Simulation summary

RPBE//rev-vdW-DF2 gives CHNH₂* dissociation to NH₂* + CH* on Si-terminated WSi₂(112) (tetragonal phase) (remark: not checked against measurements; the surface itself rearranges) an energy change of the surface reaction, each species adsorbed on its own of -1.45 eV.

LDA + Landauer transport predicts that the manganese-containing Σ = 3 (111)[11̄0] symmetrical tilt (coherent twin) boundary in face-centred cubic Rh (substitutional solute on the Rh site, 3.2 atoms nm⁻²) (remark: the same calculation in r2SCAN missed its lab check on pure metals' clean boundaries; what a magnetic solute adds depends strongly on the functional; may not be converged) has a spin-up specific resistance of 0.228 fΩ m² and a specific resistance of the spin-down channel of 0.470 fΩ m².

r2SCAN + T-matrix and Boltzmann transport gives titanium on the silicon site (TiSi) in 4H-SiC (4H phase, k-type Si position, uncharged, defect conc. 1E20/cm3) (remark: this method missed its lab check) an average rate of phonon scattering by defects at 2 THz from bond-stiffness changes alone of 0.16 ns⁻¹, an average rate of phonon scattering by defects at 3 THz from bond-stiffness changes alone of 0.81 ns⁻¹, an average rate of phonon scattering by defects at 4 THz from bond-stiffness changes alone of 2.7 ns⁻¹, an average rate of phonon scattering by defects at 6 THz from bond-stiffness changes alone of 23 ns⁻¹, an average rate of phonon scattering by defects at 8 THz from bond-stiffness changes alone of 97 ns⁻¹ and an average rate of phonon scattering by defects at 12 THz from bond-stiffness changes alone of 30 ns⁻¹.

RPBE on r2SCAN+rVV10 geometries predicts that a shorted metal-ferroelectric-metal structure of Pca2_1 Hf₀.₅Zr₀.₅O₂(001) with Mo(110) as top and bottom electrodes (10 cation layers, ordered cation arrangement, mismatch taken up by straining the bcc Mo, abrupt interfaces, no domain walls, P = 0 taken at cubic fluorite) (remark: the same calculation in r2SCAN+rVV10 missed its lab check; includes any change in the interface's bonding) has a ΔΦ_B for electrons (P away from electrode − P toward electrode) of 0.18 eV.

ωB97X-D3(BJ) predicts that gaseous IrH2Cl⁻ (doublet, anion of: chlorodihydridoiridium) has a r(Ir-H) (center to ligand) of 1.569 angstrom, an internuclear separation R(Ir–Cl) of 2.374 angstrom, a Cl–Ir–H angle of 147 degrees and an angle subtended at Ir by two H atoms of 66 degrees.

ωB97M-V//ωB97X-D3(BJ) gives the gas-phase ion-pair formation e⁻ + RhCp(CO)(SMe2) → Rh(CO)(SMe2)⁺ + Cp⁻ + e⁻ (remark: not checked against measurements; a ground state's spin is unsure) a thermodynamic threshold (T = 0 K) of 8.24 eV.

DD-RSH-CAM gives chromium on the aluminum site (CrAl) in α-Al₂O₃ (R3̄c) (remark: this method missed its lab check) a minimum stable charge state of -2 e.

RPBE//rev-vdW-DF2 gives P(CH₃)₂* dissociation into PCH₃* and CH₃* on Cu(111) (remark: not checked against measurements) an energy change of the surface reaction, each species adsorbed on its own of 0.75 eV.

r2SCAN-D4/SMD//B3LYP-D4 gives the aqueous cleavage of the Si-O bond of Si(OSiH3)2(OH)-OSiH3 (a cluster model of SiO2) by water (helped by NH4⁺) (3 additional explicit water molecules, 1 M etchant, associative pathway, not the lowest path found) (remark: this method missed its lab check) a Δ‡G at 25 °C (greatest increase from the reactants or any preceding local minimum) of 81.9 kJ mol⁻¹.

harmonic transition-state theory on r2SCAN+rVV10//rev-vdW-DF2 gives the reaction SiF4* → SiF3* + F* on Si-terminated hexagonal MoSi2(10-11) (remark: the same calculation in rev-vdW-DF2 missed its lab check on barriers) a log₁₀ of the forward rate constant k_f (s⁻¹) at 200 °C of 0.7, a log₁₀ of the forward rate constant k_f (s⁻¹) at 300 °C of 2.7, a log₁₀ of the forward rate constant k_f (s⁻¹) at 400 °C of 4.1, a log10(k_rev/s⁻¹) at 300 °C, per site at unit coverages of 0.7 and a log10 of the reactive uptake coefficient per gas-surface collision at T = 300 °C of -10.2.

ωB97X-D3(BJ) gives gaseous Hf(SiH3)4⁺ (doublet, rearranged, cation of: tetrakis(silyl)hafnium) a Hf-Si distance (min.) of 2.510 angstrom.

PBE0-D3(BJ)//ωB97X-D3(BJ) gives ReO₂F₂ → ReO₂F + F (gas phase) (remark: not checked against measurements) a D_0 of 4.27 eV.

r2SCAN+rVV10 gives pseudomorphic Ti/Ag(110) (3 ML film) a work function (WF) of 3.40 eV, a minimum first-layer–substrate Ag distance of 2.88 angstrom, an abs(m_s) per atom in the topmost layer, Hirshfeld partitioning of 0.18 Bohr magnetons and a top-layer d-band center, ε_d − E_F of 1.10 eV.

DFT (r2SCAN) predicts that an O atom (bonded to 2 In and 2 Zn; 3.49 Å from the defect) at an O vacancy (charge 0; the missing O was bonded to 3 In and 1 Zn; nearest metals In at 1.8 Å, Zn at 1.8 Å, In at 2.5 Å, In at 3.1 Å and Zn at 3.6 Å) in amorphous 4:2:3 indium-gallium-zinc oxide (remark: not checked against measurements; a learned potential made the glass; with the core hole its sign may differ) has an O 1s XPS binding energy shift (initial-state approximation) referenced to the mean of all O sites in the defect-free film of 0.25 eV and an initial-state ΔBE(O 1s) vs. the same atom without the defect of -0.13 eV.

optB88-vdW//r2SCAN+rVV10 predicts that the reaction [S]* + HfCl4 → Cl* + [S]HfCl3* at a full inhibitor layer of benzenethiol (bound by PhSH → C6H5* + S* + ½ H2; 2.0 per nm²) on bare tungsten(110) (lateral cell area: 1.48 nm²) (remark: not checked against measurements) has a transition-state energy relative to the separated reactants of -0.99 eV, an energy barrier with respect to the adsorbed state of 0.24 eV, an E(adsorbed products) − E(separated reactants) of -1.02 eV and a ΔE, separated reactants → separated products of 3.49 eV.

r2SCAN+rVV10 predicts that tetragonal ZrO₂ (P42/nmc) doped with nitrogen on 3.12% of the anion sites, charge-balanced by oxygen vacancies on 1.56% of the O sites (unstrained Zr₃₂O₆₁N₂ supercell) (remark: not checked against measurements) has a calculated energy gap (counting any defect levels) of 3.95 eV.

rev-vdW-DF2 predicts that HCOOH on unpassivated, bare Ta(110) (adsorbed without dissociation, 0.81/nm²) has a shortest adsorbate–surface O–Ta distance of 2.14 angstrom.

PBE0-D3(BJ)//ωB97X-D3(BJ) predicts that gaseous CHF2CF2CHF2 (name: 1,1,2,2,3,3-hexafluoropropane) has a vertical IE of 12.21 eV and an AIE of 11.25 eV.

hybrid DFT (HSE06) gives Zr on Si's site in β-Si3N4 (P63/m) (net spin 0 μB at charge 0 and 1 μB at charge -1) (remark: such values missed their lab check) a reorganisation energy λ for q = 0, starting at the q = -1 equilibrium geometry of 0.89 eV, a Huang–Rhys factor S for relaxation in charge state 0 from the geometry of charge state -1 of 18, an effective vibrational energy ħΩ of the charge 0 state along the 0/-1 configuration coordinate of 42 meV, a reorganisation energy λ for q = -1, starting at the q = 0 equilibrium geometry of 0.78 eV, a Huang–Rhys factor S for relaxation in charge state -1 from the geometry of charge state 0 of 16 and an effective vibrational energy ħΩ of the charge -1 state along the 0/-1 configuration coordinate of 40 meV.

scalar-relativistic r2SCAN gives the gold–lead neutral-atom pair in isolation (lowest-energy electronic solution found, vs. two non-interacting atoms) (remark: not checked against measurements; lacks spin-orbit coupling, which matters here) an E_int at R = 2 Å of 1.810 eV, an E_int at R = 2.2 Å of -1.418 eV and an E_int at R = 2.4 Å of -2.563 eV.

r2SCAN+rVV10 gives NH₂ on chlorinated monoclinic HfO₂(1̄11) with 2.3 terminal and 6.9 bridging Cl per nm² (adsorbed without dissociation, 0.76/nm²) a Q_Bader(adsorbate), net of -0.03 e, a vacuum level shift ΔE_vac due to adsorption of -0.42 eV and an absolute value of the Hirshfeld magnetic moment on the adsorbate of 0.77 Bohr magnetons.

PBE0-D3(BJ) gives the gas-phase reaction InMe2(NEt2) → InMe2(NHEt) + C2H4 (remark: not checked against measurements) a 298 K reaction enthalpy of 86.9 kJ mol⁻¹ and an entropy of reaction, ΔS_rxn (T = 298 K, P = 1 bar) of 174 J/(mol K).

DFT (PBEsol) predicts that the step running along the [010] direction on the (100) facet of Ir (Fm3̄m) (non-reconstructed (701) vicinal slab, 1 ML step height, 13.4 Å terrace width) (remark: such dipoles came out smaller than the few measured ones) has an electric dipole moment of one repeat length of step (positive for work function change ΔΦ < 0) of 0.292 D.

r2SCAN+rVV10 with HSE06 band edges predicts that aluminum on the tungsten site (AlW) in 2H-WSe₂ (remark: a charge may not be stable; this method missed its lab check) has an E(-3/-2) - E_VBM of 1.48 eV and an E_CBM - E(-3/-2) of 0.03 eV.

HSE06 on r2SCAN+rVV10 geometries predicts that a freestanding (010)-oriented monoclinic ZrO₂ (P21/c) thin film with a thickness of 6 cation layers (1 substitutional (NH)_O per 27 Å² of each surface) (remark: this method missed its lab check; sensitive to the arrangement of H; the k-mesh can miss a band edge) has an ionisation energy from the bulk band edge (mean of both faces) of 7.72 eV.

vdW-DF2 predicts that CO adsorbed on bare TiN(100) (coverage 0.86 per nm², intact) has a shortest adsorbate–surface C–Ti distance of 2.19 angstrom.

r2SCAN+rVV10 predicts that wurtzite Al₀.₆₇Sc₀.₃₃N doped with 8.33% B on the cation sites ((0001) growth plane, -1% biaxial strain, one quasi-random Al₂₈Sc₁₆B₄N₄₈ simulation cell, free of domain walls) has a clamped-ion term e33^(0) of -0.51 C m⁻², an internal-strain term of e33 of 2.28 C m⁻² and a clamped-ion elastic stiffness constant c33 of 385 GPa.

optB86b-vdW predicts that the HfSe₂ (top)/ZrSe₂ (bottom) bilayer with antiparallel alignment and AbC BaC stacking (stacking written from the bottom layer up, anion sites capitalized, lattice mismatch fully accommodated by strain) (remark: not checked against measurements) has an electrostatic potential difference (vacuum above minus vacuum below) of -49.4 mV, an interlayer shear mode (SM) frequency for rigid layers of 12.3 cm-1 and an ω_LBM (rigid layers) of 29.4 cm-1.

harmonic transition-state theory on r2SCAN+rVV10//rev-vdW-DF2 gives AlHI₂(ads) → AlHI(ads) + I(ads) on Al-terminated Al₃Ta(110) (remark: the same calculation in rev-vdW-DF2 missed its lab check on barriers) a log₁₀ of the forward rate constant k_f (s⁻¹) at 200 °C of 6.3, a log₁₀ of the forward rate constant k_f (s⁻¹) at 300 °C of 7.4, a log₁₀ of the forward rate constant k_f (s⁻¹) at 400 °C of 8.2, a log10(k_rev/s⁻¹) at 300 °C, per site at unit coverages of 12.0 and a log10 of the reactive uptake coefficient per gas-surface collision at T = 300 °C of 0.0.

RPBE//rev-vdW-DF2 predicts that the reaction Al(C2H5)Cl* → AlCl* + C2H5* on Al/Ni-terminated NiAl(110) (remark: this method puts whole depositions too far uphill) has an energy change of the surface reaction, each species adsorbed on its own of 0.55 eV.

binary-encounter-Bethe (BEB) theory on Hartree-Fock orbitals with an ωB97M-V threshold predicts that gaseous RuOBr2 (name: dibromooxoruthenium) (remark: not checked against measurements; Hartree-Fock's electronic state may differ from DFT's; a ground state's spin is unsure) has a ⟨σ_ion v⟩ for Maxwellian electrons at kT_e = 2 eV of 3.2e-16 m³/s, a ⟨σ_ion v⟩ for Maxwellian electrons at kT_e = 3 eV of 2.7e-15 m³/s, a ⟨σ_ion v⟩ for Maxwellian electrons at kT_e = 5 eV of 1.8e-14 m³/s and a ⟨σ_ion v⟩ for Maxwellian electrons at kT_e = 10 eV of 9.1e-14 m³/s.

ωB97X-D3(BJ) predicts that gaseous WCl5(OH)⁻ (doublet, anion of: pentachloro(hydroxo)tungsten) has a θ_max(Cl–W–O) of 168 degrees.